Computed values

TiSiTe (P4/nmm, no. 129)
functional: r2SCAN+rVV10
electric field gradient V$_{zz}$ at Te: -4.08 ×10²¹ V/m²
EFG asymmetry parameter η at the Te site: 0.00

Sc$_5$CoAg$_2$ (Pbam, no. 55)
functional: r2SCAN
electric field gradient V$_{zz}$ at Co: 6.85 ×10²¹ V/m²
EFG asymmetry parameter η at the Co site: 0.31
Co quadrupolar coupling magnitude: 69.6 MHz
highest zero-field quadrupole resonance frequency of the Co nuclei: 14.8 MHz
electric field gradient V$_{zz}$ at Ag: 6.52 ×10²¹ V/m²
EFG asymmetry parameter η at the Ag site: 0.93

Ca4Ni2CuC5 (C2/m)
functional: r2SCAN
electric field gradient V$_{zz}$ at Ni: -5.44 ×10²¹ V/m²
EFG asymmetry parameter η at the Ni site: 0.94
Ni quadrupolar coupling magnitude: 21.3 MHz
highest zero-field quadrupole resonance frequency of the Ni nuclei: 12.1 MHz
electric field gradient V$_{zz}$ at Cu: 8.91 ×10²¹ V/m²
EFG asymmetry parameter η at the Cu site: 1

Cs2KSbBr6 (P21/c)
functional: r2SCAN+rVV10
electric field gradient V$_{zz}$ at Cs: -2.57 ×10²¹ V/m²
EFG asymmetry parameter η at the Cs site: 0.94
Cs quadrupolar coupling magnitude: 0.213 MHz
highest zero-field quadrupole resonance frequency of the Cs nuclei: 0.041 MHz
electric field gradient V$_{zz}$ at K: -0.43 ×10²¹ V/m²
EFG asymmetry parameter η at the K site: 0.47

Ca2H3B5O11 (C2)
functional: r2SCAN
electric field gradient V$_{zz}$ at Ca: -1.91 ×10²¹ V/m²
EFG asymmetry parameter η at the Ca site: 0.46
Ca quadrupolar coupling magnitude: 1.88 MHz
highest zero-field quadrupole resonance frequency of the Ca nuclei: 0.395 MHz

Pt$_5$Cu$_3$ (R$\bar{3}$m, no. 166)
functional: r2SCAN
electric field gradient V$_{zz}$ at Cu: 1.97 ×10²¹ V/m²
EFG asymmetry parameter η at the Cu site: 0.42
Cu quadrupolar coupling magnitude: 10.5 MHz
highest zero-field quadrupole resonance frequency of the Cu nuclei: 5.40 MHz

NbV$_4$W$_3$ (Pmmm, no. 47)
functional: r2SCAN
electric field gradient V$_{zz}$ at Nb: 3.61 ×10²¹ V/m²
EFG asymmetry parameter η at the Nb site: 0.69
Nb quadrupolar coupling magnitude: 27.9 MHz
highest zero-field quadrupole resonance frequency of the Nb nuclei: 4.47 MHz

IrAgZn$_2$ (P4/mmm, no. 123)
functional: r2SCAN
electric field gradient V$_{zz}$ at Ag: -0.58 ×10²¹ V/m²
EFG asymmetry parameter η at the Ag site: 0.00
electric field gradient V$_{zz}$ at Zn: 1.38 ×10²¹ V/m²
EFG asymmetry parameter η at the Zn site: 0.00
Zn quadrupolar coupling magnitude: 4.08 MHz
highest zero-field quadrupole resonance frequency of the Zn nuclei: 1.22 MHz

Zr2NiBi (P21/m)
functional: r2SCAN
electric field gradient V$_{zz}$ at Ni: -4.31 ×10²¹ V/m²
EFG asymmetry parameter η at the Ni site: 0.02
Ni quadrupolar coupling magnitude: 16.9 MHz
highest zero-field quadrupole resonance frequency of the Ni nuclei: 8.44 MHz
electric field gradient V$_{zz}$ at Bi: -9.17 ×10²¹ V/m²
EFG asymmetry parameter η at the Bi site: 0.84

V$_2$CTe$_2$ (P$\bar{3}$m1, no. 164)
functional: r2SCAN+rVV10
electric field gradient V$_{zz}$ at Te: -25.5 ×10²¹ V/m²
EFG asymmetry parameter η at the Te site: 0.00

ZrCuSi (Pnma, no. 62)
functional: r2SCAN
electric field gradient V$_{zz}$ at Zr: -4.09 ×10²¹ V/m²
EFG asymmetry parameter η at the Zr site: 0.49
Zr quadrupolar coupling magnitude: 17.4 MHz
highest zero-field quadrupole resonance frequency of the Zr nuclei: 5.01 MHz
electric field gradient V$_{zz}$ at Cu: 1.61 ×10²¹ V/m²
EFG asymmetry parameter η at the Cu site: 0.56

WPdB (Cmcm, no. 63)
functional: r2SCAN
electric field gradient V$_{zz}$ at W: 7.26 ×10²¹ V/m²
EFG asymmetry parameter η at the W site: 0.07
electric field gradient V$_{zz}$ at Pd: -1.86 ×10²¹ V/m²
EFG asymmetry parameter η at the Pd site: 0.80
Pd quadrupolar coupling magnitude: 29.7 MHz
highest zero-field quadrupole resonance frequency of the Pd nuclei: 8.11 MHz

Ba3MnGe2O8 (P-3m1)
functional: r2SCAN+U
electric field gradient V$_{zz}$ at Mn: -1.52 ×10²¹ V/m²
EFG asymmetry parameter η at the Mn site: 0.00
Mn quadrupolar coupling magnitude: 12.2 MHz
highest zero-field quadrupole resonance frequency of the Mn nuclei: 3.65 MHz
electric field gradient V$_{zz}$ at Ge: -6.82 ×10²¹ V/m²
EFG asymmetry parameter η at the Ge site: 0.01

WCr$_5$Ir$_6$ (P2/m, no. 10)
functional: r2SCAN
electric field gradient V$_{zz}$ at W: 6.94 ×10²¹ V/m²
EFG asymmetry parameter η at the W site: 0.61

Y$_3$Ga$_2$Si$_2$ (C2/m, no. 12)
functional: r2SCAN
electric field gradient V$_{zz}$ at Ga: -3.31 ×10²¹ V/m²
EFG asymmetry parameter η at the Ga site: 0.35
Ga quadrupolar coupling magnitude: 13.7 MHz
highest zero-field quadrupole resonance frequency of the Ga nuclei: 6.98 MHz
electric field gradient V$_{zz}$ at Si: 3.38 ×10²¹ V/m²
EFG asymmetry parameter η at the Si site: 0.69

Mn$_2$V$_3$Sb(PO$_4$)$_6$ (P1, no. 1)
functional: r2SCAN+U
electric field gradient V$_{zz}$ at Sb: 0.56 ×10²¹ V/m²
EFG asymmetry parameter η at the Sb site: 0.78
Sb quadrupolar coupling magnitude: 7.29 MHz
highest zero-field quadrupole resonance frequency of the Sb nuclei: 2.00 MHz